DFT results

## Ba4In5Bi6 (Cmc2_1)
r²SCAN+rVV10 results
average QTAIM charge of Ba: 1.27 e
average QTAIM charge of In: 0.07 e
average QTAIM charge of Bi: -0.90 e

## BaSr3Mg8 (P3m1)
DFT-r2SCAN results
average QTAIM charge of Ba: 0.90 e
average QTAIM charge of Sr: 1.18 e
average QTAIM charge of Mg: -0.55 e

## CsSnSbF6 (P3)
DFT-r2SCAN results
average QTAIM charge of Cs: 0.94 e
average QTAIM charge of Sn: 1.57 e
average QTAIM charge of Sb: 2.22 e
average QTAIM charge of F: -0.79 e

## YMg6Zr (P-6m2)
DFT-r2SCAN results
average QTAIM charge of Y: 0.91 e
average QTAIM charge of Mg: 0.54 e
average QTAIM charge of Zr: -4.08 e